Calculated properties

Within hybrid DFT (HSE06), (V_O + S) near the interface of GaN(0001) with overlying Al2O3 (0.8 Å into the amorphous Al2O3 from interface 1, the Ga face, (0001), of GaN against Al2O3) (remark: one site in one model) is found to have a net spin polarization N↑ − N↓ in charge state 0 of 0.00 μB, a shortest bond length of the S atom, to Ga, charge state 0 of 2.173 Å and a net atomic charge on the S atom from IAO population analysis, charge state 0 of -0.33 e.
indium-doped GaN, hexagonal BN-like polymorph with planarity enforced, 16.7% cation-site doping (clamped to the wurtzite phase's (0001) plane at +3% biaxial strain, one quasi-random Ga40In8N48 cell) was studied in r2SCAN+rVV10 (remark: not checked against measurements), where its cell length a equals 3.333 Å and its lattice constant c equals 4.859 Å.
Al on Si's site next to interstitial C in diamond cubic Si in Fd-3m (net spin 1 μB at charge 0 and 0 μB at charge -1, in a metastable form at charge 0) was studied in HISS (remark: such values missed their lab check), where its vertical emission energy for radiative electron capture at charge state 0 equals 0.42 eV, its vertical excitation energy from the defect level to the CBM, initial charge state -1 equals 0.68 eV, its E_em for hole capture at q = -1 (vertical, if radiative) equals 0.74 eV and its vertical photoionization energy for hole emission from charge state 0 equals 1.01 eV.
Si–N bond cleavage by H3PO4 together with H3O⁺ in the silicon nitride cluster model Si(NH2)2(OH)-N(SiH3)2 in aqueous solution (3 further explicit waters, etchant at 1 mol/L, its parts already together, an alternative to the lowest path found, associative path) was studied in ωB97M-V/C-PCM//B3LYP-D4 (remark: this method missed its lab check; ωB97M-V's Si-N barriers are far below those from measured etch rates), where its largest free energy barrier at 25 °C measured from the reactants or any preceding minimum equals 42.8 kJ/mol.
A Zn atom (bonded to 4 O; 2.97 Å from the defect) at interstitial H (charge +1; as a hydroxyl; nearest metals Zn at 2.3 Å, Zn at 2.4 Å, Zn at 2.6 Å, In at 2.8 Å and Zn at 3.0 Å) in amorphous In-Ga-Zn-O (In:Ga:Zn = 5:1:3) was studied in DFT (r2SCAN) (remark: not checked against measurements; a learned potential made the glass; without the cell's charged background, about 0.2 eV higher per unit of positive charge; with the core hole its sign may differ), where its Zn 1s BE shift (initial state only) vs. mean Zn BE of the defect-free film equals 0.25 eV and its initial-state Zn 1s core-level binding energy shift relative to the same atom in the defect-free structure equals 0.05 eV.
the decomposition of surface-bound CH3CH2CH2CH3 to surface-bound CH3CH2CH2CH2 and hydrogen adatom on Rh(100) was studied in RPBE//rev-vdW-DF2 (remark: not checked against measurements), where its energy change of the surface reaction, each species adsorbed on its own equals 0.29 eV.
Within DD-PBE0 on HSE06 geometries, molybdenum replacing silicon (Mo_Si) in 3C-SiC (3C polytype, charge +1, spin 1/2, about D2d symmetry, nucleus: Si with 4 C at 1.87 to 1.90 Å, 3.13 Å from the atom with the most spin, mean of 8 alike) is found to have a ∫(ρ↑ − ρ↓) dV over the atom's Voronoi cell of 0.015 electrons.
A sulfur–vacancy defect pair (S_O–V_O) in zircon-type ZrSiO4 (in the lowest form on its migration path) was studied in DFT (PBEsol) (remark: not checked against measurements), where its defect relaxation volume in charge state +2 at E_F = E_VBM equals 8.6 Å3 and its trace of the relaxation volume tensor for q = +2, E_F at the CBM equals 16.8 Å3.